Relaxed structures from a DFT study of an adlayer of N(CH3)2 on Al-terminated Ni2Al3(10-11)

They can include metastable forms and reference structures, such as a clean host or a free molecule. Learned potentials proposed many of the starting structures, and made any amorphous part.

A slab (Al60C10H30N5Ni30), relaxed in rev-vdW-DF2 with the first 50 atoms held:
135
Lattice="11.7163 0 0 -5.5533 10.3166 0 0 0 25" pbc="T T F"
Al 5.361 1.13 6
Al 1.908 3.193 6
Al -1.546 5.256 6
Al 6.716 7.32 6
Al 3.262 9.383 6
Al 2.685 0.572 6.107
Al 8.154 1.882 6.054
Al -0.769 2.635 6.107
Al 4.7 3.946 6.054
Al 7.493 4.698 6.107
Al 1.246 6.009 6.054
Al 4.039 6.762 6.107
Al -2.208 8.072 6.054
Al 0.585 8.825 6.107
Al 6.055 10.136 6.054
Ni 9.837 0.777 7.418
Ni 6.383 2.841 7.418
Ni 2.929 4.904 7.418
Ni -0.524 6.967 7.418
Ni -3.978 9.031 7.418
Ni 7.162 0.221 7.528
Ni 3.708 2.284 7.528
Ni 0.254 4.348 7.528
Ni -3.2 6.411 7.528
Ni 5.063 8.474 7.528
Al 2.598 0.427 8.839
Al -0.856 2.49 8.839
Al 7.407 4.553 8.839
Al 3.953 6.617 8.839
Al 0.499 8.68 8.839
Al 5.391 1.179 8.892
Al 8.184 1.932 8.946
Al 1.937 3.243 8.892
Al 4.73 3.995 8.946
Al -1.517 5.306 8.892
Al 1.276 6.059 8.946
Al 6.746 7.369 8.892
Al -2.178 8.122 8.946
Al 3.292 9.433 8.892
Al 6.085 10.185 8.946
Ni 7.074 0.074 10.257
Ni 3.62 2.138 10.257
Ni 0.166 4.201 10.257
Ni -3.287 6.264 10.257
Ni 4.975 8.328 10.257
Ni 0.945 1.582 10.366
Ni 9.207 3.645 10.366
Ni 5.753 5.708 10.366
Ni 2.299 7.771 10.366
Ni -1.155 9.835 10.366
Al 8.139 1.819 11.611
Al 1.153 5.957 11.609
Al 3.926 6.585 11.604
Al 6.009 10.085 11.644
Al 5.449 1.228 11.692
Al 1.96 3.312 11.731
Al 4.635 3.828 11.654
Al 7.456 4.606 11.733
Al 6.764 7.46 11.677
Al -2.24 7.954 11.711
Al 2.643 0.483 11.8
Al -0.83 2.532 11.775
Al 0.503 8.732 11.755
Al 3.316 9.468 11.81
Al -1.509 5.306 11.929
Ni 5.654 5.526 13.047
Ni 6.395 2.956 13.136
Ni 2.186 7.599 13.127
Ni 3.033 4.999 13.222
Ni -3.896 9.079 13.245
Ni 9.896 0.86 13.312
Ni 0.848 1.357 13.309
Ni 9.076 3.473 13.28
Ni -0.489 7.058 13.31
Ni -1.284 9.631 13.303
Al 4.177 6.925 14.211
Al 5.22 1.211 14.303
Al 7.861 1.542 14.25
Al 1.007 5.571 14.253
Al 6.888 7.172 14.255
Al 2.101 3.103 14.374
Al 5.852 9.713 14.355
Al -0.7 2.724 14.542
Al 4.678 3.863 14.609
Al 0.663 8.849 14.566
Al 3.227 9.354 14.591
Al 7.301 4.609 14.66
Al -2.271 7.916 14.684
Al 2.595 0.406 14.768
Al -1.698 5.236 14.95
N 5.812 4.314 16.216
N 1.999 8.957 16.193
N -1.092 3.649 16.276
N -2.017 6.802 16.331
H 2.425 6.864 16.262
H 8.666 2.842 16.393
H 5.268 6.37 16.423
H 0.065 7.09 16.475
H 6.327 2.308 16.623
N -3.016 10.242 16.596
H 7.156 0.643 16.717
H 0.833 4.421 16.75
H -5.024 9.573 16.676
H 7.654 6.496 16.754
C 2.405 7.743 16.928
H 4.523 0.49 17.016
C 9.535 3.02 17.044
C 5.323 5.444 17.022
C -0.827 7.186 17.107
C 6.019 3.211 17.165
C 0.011 3.868 17.229
C 1.854 10.011 17.207
C -3.13 6.723 17.288
C -4.292 10.151 17.275
H 4.312 5.231 17.421
H 3.416 7.871 17.357
C 3.535 0.458 17.505
H 0.804 0.827 17.491
H 9.853 2.048 17.468
H -0.904 8.227 17.471
H 0.419 2.908 17.598
H 5.087 2.977 17.712
H 3.301 1.495 17.841
H 1.714 7.533 17.764
H -3.257 7.682 17.819
H 2.797 10.148 17.77
H 6.796 3.466 17.909
H 9.212 3.667 17.881
H 5.986 5.642 17.884
H 1.055 9.765 17.932
H -2.95 5.931 18.039
H -0.698 6.53 17.985
H -0.341 4.438 18.106
H -4.196 9.627 18.248
H -1.932 10.152 18.42

A slab (Al60C12H36N6Ni30), relaxed in rev-vdW-DF2 with the first 50 atoms held:
144
Lattice="11.7163 0 0 -5.5533 10.3166 0 0 0 25" pbc="T T F"
Al 5.361 1.13 6
Al 1.908 3.193 6
Al -1.546 5.256 6
Al 6.716 7.32 6
Al 3.262 9.383 6
Al 2.685 0.572 6.107
Al 8.154 1.882 6.054
Al -0.769 2.635 6.107
Al 4.7 3.946 6.054
Al 7.493 4.698 6.107
Al 1.246 6.009 6.054
Al 4.039 6.762 6.107
Al -2.208 8.072 6.054
Al 0.585 8.825 6.107
Al 6.055 10.136 6.054
Ni 9.837 0.777 7.418
Ni 6.383 2.841 7.418
Ni 2.929 4.904 7.418
Ni -0.524 6.967 7.418
Ni -3.978 9.031 7.418
Ni 7.162 0.221 7.528
Ni 3.708 2.284 7.528
Ni 0.254 4.348 7.528
Ni -3.2 6.411 7.528
Ni 5.063 8.474 7.528
Al 2.598 0.427 8.839
Al -0.856 2.49 8.839
Al 7.407 4.553 8.839
Al 3.953 6.617 8.839
Al 0.499 8.68 8.839
Al 5.391 1.179 8.892
Al 8.184 1.932 8.946
Al 1.937 3.243 8.892
Al 4.73 3.995 8.946
Al -1.517 5.306 8.892
Al 1.276 6.059 8.946
Al 6.746 7.369 8.892
Al -2.178 8.122 8.946
Al 3.292 9.433 8.892
Al 6.085 10.185 8.946
Ni 7.074 0.074 10.257
Ni 3.62 2.138 10.257
Ni 0.166 4.201 10.257
Ni -3.287 6.264 10.257
Ni 4.975 8.328 10.257
Ni 0.945 1.582 10.366
Ni 9.207 3.645 10.366
Ni 5.753 5.708 10.366
Ni 2.299 7.771 10.366
Ni -1.155 9.835 10.366
Al 8.131 1.797 11.608
Al 1.191 5.922 11.627
Al 3.929 6.565 11.646
Al 2.625 0.486 11.746
Al 5.454 1.25 11.673
Al -0.867 2.451 11.657
Al 4.622 3.843 11.686
Al 6.754 7.46 11.68
Al -2.269 7.977 11.691
Al 0.518 8.695 11.72
Al 5.989 10.064 11.688
Al 7.459 4.635 11.757
Al -1.488 5.342 11.816
Al 1.927 3.264 11.902
Al 3.297 9.443 11.904
Ni 5.676 5.517 13.111
Ni 2.182 7.574 13.14
Ni -1.227 9.681 13.11
Ni 6.447 2.969 13.176
Ni 9.065 3.488 13.156
Ni -3.927 9.145 13.172
Ni 9.935 0.847 13.267
Ni 0.883 1.394 13.342
Ni 2.985 4.974 13.344
Ni -0.533 7.117 13.362
Al -0.658 2.915 14.247
Al 4.209 6.984 14.232
Al 5.286 1.2 14.264
Al 7.935 1.514 14.253
Al 0.935 5.594 14.274
Al 6.918 7.214 14.255
Al -1.847 5.36 14.537
Al 0.741 8.946 14.482
Al 2.74 0.465 14.634
Al 4.638 3.787 14.576
Al -2.294 8.13 14.645
Al 5.946 9.824 14.55
Al 1.999 3.141 14.881
Al 7.225 4.562 14.889
Al 3.382 9.412 14.948
H 9.107 2.797 16.25
N 5.671 4.176 16.249
N 8.767 4.88 16.201
H 2.13 6.82 16.159
N 1.861 8.928 16.244
N -2.494 9.436 16.204
H 10.663 1.599 16.285
N 4.951 9.814 16.338
H 4.708 6.051 16.418
H -0.478 10 16.417
H 6.544 2.292 16.62
H -4.465 8.822 16.555
H -3.547 6.818 16.743
N 1.807 3.3 16.764
H 0.603 5.032 16.811
H 7.216 0.61 16.902
C 9.208 3.667 16.91
C 1.841 7.598 16.882
H 5.231 7.797 16.893
C 10.591 0.793 17.025
C -1.309 9.635 17.035
C 5.945 3.045 17.148
C 5.02 5.212 17.06
C -3.616 9.222 17.118
H 2.918 1.58 17.184
H -1.456 3.741 17.234
C -3.109 5.931 17.213
H 0.831 7.362 17.265
C 1.753 9.92 17.328
C 5.06 8.77 17.366
H 5.016 2.562 17.495
C 1.167 4.368 17.487
H 4.11 4.813 17.544
H -1.006 8.689 17.524
H -0.217 0.844 17.65
H -3.918 10.16 17.61
H 9.724 0.992 17.678
C 2.359 2.367 17.709
H -2.134 6.209 17.662
H 2.542 7.537 17.731
H 4.071 0.063 17.833
H 8.592 3.488 17.808
H 5.691 5.609 17.844
H -3.356 8.504 17.916
H 6.505 3.38 18.04
H 7.941 5.604 18.032
H 4.146 8.707 17.977
H 0.892 9.727 17.988
H 2.648 9.897 17.969
H 1.889 4.995 18.061
H 5.883 8.969 18.072
H 0.441 3.977 18.238
H 1.576 1.886 18.341
H 3.06 2.852 18.427

A slab (Al60C12H36N6Ni30), relaxed in rev-vdW-DF2 with the first 50 atoms held:
144
Lattice="11.7163 0 0 -5.5533 10.3166 0 0 0 25" pbc="T T F"
Al 5.361 1.13 6
Al 1.908 3.193 6
Al -1.546 5.256 6
Al 6.716 7.32 6
Al 3.262 9.383 6
Al 2.685 0.572 6.107
Al 8.154 1.882 6.054
Al -0.769 2.635 6.107
Al 4.7 3.946 6.054
Al 7.493 4.698 6.107
Al 1.246 6.009 6.054
Al 4.039 6.762 6.107
Al -2.208 8.072 6.054
Al 0.585 8.825 6.107
Al 6.055 10.136 6.054
Ni 9.837 0.777 7.418
Ni 6.383 2.841 7.418
Ni 2.929 4.904 7.418
Ni -0.524 6.967 7.418
Ni -3.978 9.031 7.418
Ni 7.162 0.221 7.528
Ni 3.708 2.284 7.528
Ni 0.254 4.348 7.528
Ni -3.2 6.411 7.528
Ni 5.063 8.474 7.528
Al 2.598 0.427 8.839
Al -0.856 2.49 8.839
Al 7.407 4.553 8.839
Al 3.953 6.617 8.839
Al 0.499 8.68 8.839
Al 5.391 1.179 8.892
Al 8.184 1.932 8.946
Al 1.937 3.243 8.892
Al 4.73 3.995 8.946
Al -1.517 5.306 8.892
Al 1.276 6.059 8.946
Al 6.746 7.369 8.892
Al -2.178 8.122 8.946
Al 3.292 9.433 8.892
Al 6.085 10.185 8.946
Ni 7.074 0.074 10.257
Ni 3.62 2.138 10.257
Ni 0.166 4.201 10.257
Ni -3.287 6.264 10.257
Ni 4.975 8.328 10.257
Ni 0.945 1.582 10.366
Ni 9.207 3.645 10.366
Ni 5.753 5.708 10.366
Ni 2.299 7.771 10.366
Ni -1.155 9.835 10.366
Al 8.132 1.796 11.608
Al 1.191 5.923 11.627
Al 3.929 6.565 11.646
Al 2.625 0.486 11.746
Al 5.454 1.25 11.673
Al -0.867 2.451 11.657
Al 4.622 3.843 11.685
Al 6.754 7.46 11.68
Al -2.27 7.977 11.691
Al 0.518 8.695 11.72
Al 5.988 10.064 11.688
Al 7.459 4.635 11.757
Al -1.488 5.341 11.816
Al 1.927 3.264 11.902
Al 3.297 9.442 11.904
Ni 5.675 5.516 13.111
Ni 2.181 7.574 13.14
Ni -1.227 9.681 13.11
Ni 6.447 2.97 13.175
Ni 9.065 3.488 13.156
Ni -3.927 9.145 13.173
Ni 9.935 0.847 13.267
Ni 0.882 1.395 13.342
Ni 2.984 4.975 13.344
Ni -0.534 7.117 13.363
Al -0.66 2.914 14.248
Al 4.208 6.983 14.232
Al 5.286 1.199 14.263
Al 7.934 1.514 14.252
Al 0.934 5.595 14.273
Al 6.918 7.214 14.255
Al -1.85 5.359 14.539
Al 0.741 8.946 14.482
Al 5.946 9.825 14.549
Al 2.741 0.466 14.635
Al 4.635 3.784 14.574
Al -2.294 8.13 14.646
Al 1.995 3.143 14.883
Al 7.22 4.561 14.891
Al 3.381 9.409 14.948
N 5.663 4.174 16.248
N 8.76 4.876 16.202
H 2.127 6.817 16.16
N 1.861 8.927 16.245
N -2.492 9.437 16.205
H 10.648 1.596 16.282
H 9.093 2.792 16.251
N 4.95 9.811 16.336
H 4.704 6.051 16.416
H -0.475 9.998 16.415
H 6.529 2.285 16.622
H -4.462 8.822 16.557
H -3.55 6.816 16.745
N 1.801 3.301 16.766
H 0.593 5.031 16.812
H 7.228 0.609 16.905
C 9.198 3.663 16.912
C 1.838 7.596 16.882
H 5.253 7.796 16.89
C 10.587 0.79 17.023
C -1.307 9.638 17.035
C 5.934 3.043 17.148
C 5.009 5.21 17.058
C -3.612 9.222 17.12
H 2.908 1.579 17.187
H -1.466 3.732 17.235
C -3.115 5.928 17.215
H 0.828 7.362 17.265
C 1.757 9.918 17.33
C 5.066 8.765 17.363
H 5.003 2.565 17.497
C 1.156 4.367 17.489
H 4.094 4.812 17.534
H -1.005 8.695 17.529
H -0.217 0.847 17.642
H -3.915 10.159 17.614
H 9.722 0.984 17.682
C 2.349 2.367 17.711
H -2.141 6.201 17.667
H 2.538 7.534 17.732
H 4.075 0.072 17.828
H 8.581 3.485 17.809
H 5.675 5.603 17.848
H -3.351 8.503 17.916
H 6.496 3.376 18.04
H 7.931 5.601 18.031
H 4.148 8.688 17.967
H 0.892 9.732 17.987
H 2.65 9.886 17.973
H 1.875 4.995 18.066
H 5.882 8.976 18.075
H 0.43 3.974 18.238
H 1.565 1.887 18.342
H 3.05 2.851 18.432

A slab (Al60C12H36N6Ni30), relaxed in rev-vdW-DF2 with the first 50 atoms held:
144
Lattice="11.7163 0 0 -5.5533 10.3166 0 0 0 25" pbc="T T F"
Al 5.361 1.13 6
Al 1.908 3.193 6
Al -1.546 5.256 6
Al 6.716 7.32 6
Al 3.262 9.383 6
Al 2.685 0.572 6.107
Al 8.154 1.882 6.054
Al -0.769 2.635 6.107
Al 4.7 3.946 6.054
Al 7.493 4.698 6.107
Al 1.246 6.009 6.054
Al 4.039 6.762 6.107
Al -2.208 8.072 6.054
Al 0.585 8.825 6.107
Al 6.055 10.136 6.054
Ni 9.837 0.777 7.418
Ni 6.383 2.841 7.418
Ni 2.929 4.904 7.418
Ni -0.524 6.967 7.418
Ni -3.978 9.031 7.418
Ni 7.162 0.221 7.528
Ni 3.708 2.284 7.528
Ni 0.254 4.348 7.528
Ni -3.2 6.411 7.528
Ni 5.063 8.474 7.528
Al 2.598 0.427 8.839
Al -0.856 2.49 8.839
Al 7.407 4.553 8.839
Al 3.953 6.617 8.839
Al 0.499 8.68 8.839
Al 5.391 1.179 8.892
Al 8.184 1.932 8.946
Al 1.937 3.243 8.892
Al 4.73 3.995 8.946
Al -1.517 5.306 8.892
Al 1.276 6.059 8.946
Al 6.746 7.369 8.892
Al -2.178 8.122 8.946
Al 3.292 9.433 8.892
Al 6.085 10.185 8.946
Ni 7.074 0.074 10.257
Ni 3.62 2.138 10.257
Ni 0.166 4.201 10.257
Ni -3.287 6.264 10.257
Ni 4.975 8.328 10.257
Ni 0.945 1.582 10.366
Ni 9.207 3.645 10.366
Ni 5.753 5.708 10.366
Ni 2.299 7.771 10.366
Ni -1.155 9.835 10.366
Al 8.126 1.794 11.597
Al -0.882 2.438 11.631
Al 3.928 6.583 11.646
Al 2.625 0.489 11.744
Al 5.459 1.252 11.651
Al 4.629 3.851 11.674
Al 7.46 4.625 11.73
Al 1.177 5.924 11.704
Al 6.76 7.458 11.685
Al -2.255 7.969 11.709
Al 0.518 8.683 11.743
Al 5.99 10.055 11.674
Al 1.932 3.291 11.834
Al -1.499 5.34 11.83
Al 3.293 9.429 11.906
Ni 5.714 5.537 13.089
Ni -1.242 9.701 13.13
Ni 9.92 0.841 13.244
Ni 6.429 2.982 13.152
Ni 9.035 3.479 13.159
Ni 2.175 7.577 13.235
Ni -3.921 9.137 13.175
Ni 0.869 1.375 13.309
Ni 3.011 4.995 13.267
Ni -0.478 7.074 13.447
Al 5.199 1.292 14.218
Al 7.906 1.517 14.229
Al -0.666 2.876 14.201
Al 4.23 6.969 14.248
Al 6.941 7.203 14.266
Al 1.038 5.532 14.536
Al 0.679 9.007 14.495
Al 5.874 9.75 14.501
Al 2.175 3.089 14.608
Al 4.738 3.967 14.612
Al -1.704 5.265 14.561
Al 2.672 0.446 14.654
Al -2.275 8.126 14.665
Al 7.384 4.535 14.837
Al 3.287 9.402 14.906
H 10.448 1.515 16.248
N 1.588 4.332 16.173
N 8.903 4.945 16.247
N -2.552 9.508 16.221
N 5.878 4.15 16.295
H 1.845 6.979 16.282
N 1.734 9.075 16.268
N 4.833 9.737 16.296
H 8.926 2.832 16.409
H 3.428 5.333 16.406
H -0.541 10.065 16.426
H 5.929 2.044 16.484
H -0.246 3.387 16.538
H -4.557 9.01 16.56
H 6.036 6.226 16.681
H -3.082 6.986 16.707
H 7.428 0.796 16.81
H 4.649 7.706 16.835
C 10.514 0.707 16.989
C 2.7 4.778 17.013
C 1.619 7.795 16.979
C 5.764 2.931 17.11
C 9.002 3.72 17.054
C 0.603 3.79 17.102
C -3.686 9.355 17.126
C -1.41 9.852 17.059
C 5.851 5.288 17.225
C -2.697 6.074 17.181
C 4.86 8.674 17.309
C 1.724 10.134 17.286
H 0.598 7.639 17.378
H -0.228 0.793 17.501
H 3.203 3.921 17.492
H -1.639 6.247 17.466
H 1.627 0.001 17.618
H 4.758 2.833 17.556
H -1.78 3.661 17.631
H 3.938 0.438 17.668
H 9.727 0.865 17.746
H 1.038 2.969 17.708
H 8.183 3.686 17.788
H 0.226 4.567 17.796
H 2.344 5.439 17.823
H 4.9 5.379 17.775
H 2.326 7.73 17.822
H 5.823 8.597 17.844
H -1.16 9.025 17.75
H 6.491 2.911 17.94
H -3.474 8.625 17.93
H 0.794 10.164 17.876
H 6.638 5.173 17.988
H 2.54 9.975 18.008
H 8.45 5.906 18.111
H 4.094 8.857 18.081

A slab (Al60C12H36N6Ni30), relaxed in rev-vdW-DF2 with the first 50 atoms held:
144
Lattice="11.7163 0 0 -5.5533 10.3166 0 0 0 25" pbc="T T F"
Al 5.361 1.13 6
Al 1.908 3.193 6
Al -1.546 5.256 6
Al 6.716 7.32 6
Al 3.262 9.383 6
Al 2.685 0.572 6.107
Al 8.154 1.882 6.054
Al -0.769 2.635 6.107
Al 4.7 3.946 6.054
Al 7.493 4.698 6.107
Al 1.246 6.009 6.054
Al 4.039 6.762 6.107
Al -2.208 8.072 6.054
Al 0.585 8.825 6.107
Al 6.055 10.136 6.054
Ni 9.837 0.777 7.418
Ni 6.383 2.841 7.418
Ni 2.929 4.904 7.418
Ni -0.524 6.967 7.418
Ni -3.978 9.031 7.418
Ni 7.162 0.221 7.528
Ni 3.708 2.284 7.528
Ni 0.254 4.348 7.528
Ni -3.2 6.411 7.528
Ni 5.063 8.474 7.528
Al 2.598 0.427 8.839
Al -0.856 2.49 8.839
Al 7.407 4.553 8.839
Al 3.953 6.617 8.839
Al 0.499 8.68 8.839
Al 5.391 1.179 8.892
Al 8.184 1.932 8.946
Al 1.937 3.243 8.892
Al 4.73 3.995 8.946
Al -1.517 5.306 8.892
Al 1.276 6.059 8.946
Al 6.746 7.369 8.892
Al -2.178 8.122 8.946
Al 3.292 9.433 8.892
Al 6.085 10.185 8.946
Ni 7.074 0.074 10.257
Ni 3.62 2.138 10.257
Ni 0.166 4.201 10.257
Ni -3.287 6.264 10.257
Ni 4.975 8.328 10.257
Ni 0.945 1.582 10.366
Ni 9.207 3.645 10.366
Ni 5.753 5.708 10.366
Ni 2.299 7.771 10.366
Ni -1.155 9.835 10.366
Al 8.132 1.796 11.608
Al 1.191 5.922 11.627
Al 3.929 6.565 11.646
Al 2.625 0.486 11.746
Al 5.454 1.25 11.672
Al -0.866 2.451 11.657
Al 4.622 3.843 11.685
Al 6.754 7.461 11.68
Al -2.27 7.977 11.691
Al 0.518 8.695 11.72
Al 5.989 10.064 11.687
Al 7.459 4.635 11.757
Al -1.488 5.342 11.816
Al 1.927 3.264 11.902
Al 3.297 9.442 11.905
Ni 5.676 5.517 13.111
Ni 2.181 7.573 13.14
Ni -1.227 9.681 13.11
Ni 6.447 2.97 13.176
Ni 9.065 3.488 13.156
Ni -3.927 9.145 13.173
Ni 9.935 0.846 13.267
Ni 0.883 1.395 13.342
Ni 2.985 4.974 13.344
Ni -0.534 7.117 13.363
Al -0.659 2.914 14.248
Al 4.209 6.984 14.231
Al 5.288 1.199 14.263
Al 7.936 1.515 14.253
Al 0.935 5.595 14.274
Al 6.918 7.215 14.255
Al -1.849 5.36 14.538
Al 0.742 8.945 14.482
Al 5.946 9.825 14.55
Al 2.742 0.467 14.634
Al 4.637 3.784 14.575
Al -2.294 8.132 14.646
Al 1.996 3.143 14.884
Al 7.222 4.563 14.891
Al 3.383 9.411 14.949
N 5.667 4.175 16.249
N 8.763 4.88 16.202
H 2.129 6.819 16.16
N 1.862 8.928 16.245
N -2.492 9.439 16.205
H 10.66 1.597 16.288
H 9.103 2.797 16.252
N 4.952 9.812 16.338
H 4.698 6.048 16.42
H -0.476 10.001 16.417
H 6.543 2.292 16.619
H -4.463 8.828 16.555
H -3.556 6.817 16.744
N 1.807 3.301 16.768
H 0.598 5.03 16.816
H 7.225 0.61 16.905
C 9.205 3.668 16.912
C 1.839 7.598 16.883
H 5.25 7.796 16.89
C 10.59 0.79 17.027
C -1.307 9.637 17.035
C 5.943 3.044 17.147
C 5.011 5.208 17.06
C -3.614 9.226 17.118
H 2.92 1.583 17.187
H -1.459 3.742 17.233
C -3.115 5.932 17.213
H 0.829 7.363 17.266
C 1.757 9.919 17.33
C 5.065 8.766 17.365
H 5.015 2.559 17.494
C 1.163 4.367 17.492
H 4.102 4.805 17.543
H -1.004 8.691 17.524
H -3.915 10.163 17.611
H -0.217 0.843 17.652
H 9.722 0.988 17.68
C 2.36 2.368 17.712
H -2.141 6.211 17.662
H 2.54 7.536 17.733
H 4.074 0.066 17.832
H 8.591 3.489 17.81
H 5.68 5.606 17.846
H -3.356 8.507 17.915
H 6.503 3.379 18.039
H 7.935 5.603 18.032
H 4.147 8.691 17.967
H 0.894 9.731 17.988
H 2.651 9.89 17.972
H 1.883 4.995 18.068
H 5.882 8.973 18.076
H 0.438 3.973 18.242
H 1.577 1.886 18.343
H 3.06 2.854 18.432

A slab (Al60C14H42N7Ni30), relaxed in rev-vdW-DF2 with the first 50 atoms held:
153
Lattice="11.7163 0 0 -5.5533 10.3166 0 0 0 25" pbc="T T F"
Al 5.361 1.13 6
Al 1.908 3.193 6
Al -1.546 5.256 6
Al 6.716 7.32 6
Al 3.262 9.383 6
Al 2.685 0.572 6.107
Al 8.154 1.882 6.054
Al -0.769 2.635 6.107
Al 4.7 3.946 6.054
Al 7.493 4.698 6.107
Al 1.246 6.009 6.054
Al 4.039 6.762 6.107
Al -2.208 8.072 6.054
Al 0.585 8.825 6.107
Al 6.055 10.136 6.054
Ni 9.837 0.777 7.418
Ni 6.383 2.841 7.418
Ni 2.929 4.904 7.418
Ni -0.524 6.967 7.418
Ni -3.978 9.031 7.418
Ni 7.162 0.221 7.528
Ni 3.708 2.284 7.528
Ni 0.254 4.348 7.528
Ni -3.2 6.411 7.528
Ni 5.063 8.474 7.528
Al 2.598 0.427 8.839
Al -0.856 2.49 8.839
Al 7.407 4.553 8.839
Al 3.953 6.617 8.839
Al 0.499 8.68 8.839
Al 5.391 1.179 8.892
Al 8.184 1.932 8.946
Al 1.937 3.243 8.892
Al 4.73 3.995 8.946
Al -1.517 5.306 8.892
Al 1.276 6.059 8.946
Al 6.746 7.369 8.892
Al -2.178 8.122 8.946
Al 3.292 9.433 8.892
Al 6.085 10.185 8.946
Ni 7.074 0.074 10.257
Ni 3.62 2.138 10.257
Ni 0.166 4.201 10.257
Ni -3.287 6.264 10.257
Ni 4.975 8.328 10.257
Ni 0.945 1.582 10.366
Ni 9.207 3.645 10.366
Ni 5.753 5.708 10.366
Ni 2.299 7.771 10.366
Ni -1.155 9.835 10.366
Al 5.479 1.254 11.643
Al 8.135 1.806 11.58
Al -0.876 2.441 11.629
Al 4.625 3.85 11.683
Al 7.467 4.648 11.741
Al 3.914 6.574 11.653
Al 6.763 7.468 11.675
Al -2.262 7.988 11.717
Al 0.507 8.677 11.733
Al 5.986 10.047 11.679
Al 2.658 0.514 11.79
Al 1.95 3.292 11.789
Al -1.486 5.356 11.797
Al 1.168 5.905 11.758
Al 3.289 9.445 11.888
Ni 9.091 3.5 13.111
Ni 5.673 5.539 13.077
Ni 0.871 1.39 13.185
Ni 6.452 3.009 13.153
Ni 2.182 7.595 13.215
Ni -3.921 9.178 13.243
Ni -1.246 9.671 13.188
Ni 9.912 0.854 13.275
Ni 2.984 4.986 13.366
Ni -0.478 7.056 13.431
Al 5.167 1.304 14.191
Al 7.929 1.594 14.197
Al -0.602 2.912 14.199
Al 6.85 7.256 14.245
Al 4.18 6.932 14.264
Al 2.166 3.014 14.478
Al -1.757 5.322 14.508
Al 0.675 8.938 14.472
Al 4.74 3.904 14.627
Al 5.913 9.899 14.552
Al 1.103 5.701 14.741
Al -2.332 8.03 14.661
Al 7.335 4.628 14.797
Al 3.339 9.427 14.845
Al 2.682 0.351 14.87
N 1.753 9.342 16.147
N 2.287 1.88 16.177
H 8.984 2.754 16.244
N 8.847 4.856 16.174
H 0.205 1.591 16.288
N 5.822 4.315 16.28
N -2.463 9.18 16.329
N 4.858 9.615 16.342
H 6.022 0.695 16.481
H 4.651 6.057 16.538
H 6.817 2.514 16.624
N 1.1 5.485 16.619
H 2.451 7.412 16.626
H 5.86 7.772 16.583
H -0.393 8.88 16.594
H 4.325 1.785 16.653
H 7.948 6.658 16.732
H -4.516 9.448 16.683
H 9.815 1.276 16.759
H -1.251 3.567 16.765
C 9.365 3.624 16.797
H 3.006 4.706 16.791
C 6.914 0.221 16.913
H 7.711 0.97 16.93
C 1.018 1.985 16.911
H -0.82 6.205 16.852
C 5.292 5.385 17.125
C 2.015 8.28 17.128
C 3.374 2.005 17.152
H 0.777 3.032 17.153
C 6.322 3.295 17.198
C 8.513 5.845 17.207
C 5.231 8.454 17.165
C -1.292 9.05 17.193
C -3.604 9.206 17.235
C 10.093 0.367 17.297
C 2.214 5.113 17.428
C -0.014 5.788 17.462
H 4.366 7.887 17.524
H 3.44 3.005 17.596
H 6.077 5.986 17.599
H 1.091 7.968 17.631
H -2.331 6.284 17.709
H 5.527 2.849 17.818
H -3.745 8.254 17.772
H -1.139 9.934 17.831
H 1.053 1.413 17.851
H 9.055 3.529 17.85
H 7.048 3.722 17.904
H 4.679 4.961 17.938
H -1.408 8.181 17.866
H 2.696 8.642 17.91
H 9.262 0.077 17.959
H 10.946 0.589 17.959
H 3.239 1.291 17.983
H -0.39 4.899 18.014
H 7.894 5.401 18
H 2.639 5.964 18.013
H -3.463 9.978 18.012
H 1.123 10.276 17.959
H 5.797 8.773 18.057
H 1.939 4.351 18.189
H 0.228 6.529 18.257
